Calculated properties

At the PBEsol on HSE06 geometries level, N on O's site next to a vacancy of Y in cubic Y2O3 in Ia-3 (charge -3, spin 1/2, on the Y site with 6 O at a mean 2.28 Å, about C1 symmetry, nucleus: Y with 1 N at 2.22 Å and 5 O at 2.27 to 2.36 Å, 2.22 Å from the atom with the most spin) (remark: the isotropic part lacks core polarization) shows a ⁸⁹Y Fermi contact coupling a_iso of 6.27 MHz and a ⁸⁹Y uniaxial hyperfine constant (A∥ − a_iso)/2 of -1.25 MHz.